{"compound": "Nb3SeS", "space_group": "Cmcm", "method": "rev-vdW-DF2", "remark": "doubtful", "alloy formation enthalpy from the I4/mmm parent compounds Nb3Se2 and Nb3S2 [meV per atom]": 3.103}
{"compound": "ordered Nb3Se1.5S0.5", "space_group": "Amm2", "method": "MACE-MPA-0 (machine-learned potential)", "remark": "doubtful: it includes the strain energy of another functional's geometry", "alloy formation enthalpy from the I4/mmm parent compounds Nb3Se2 and Nb3S2 [meV per atom]": -7.619}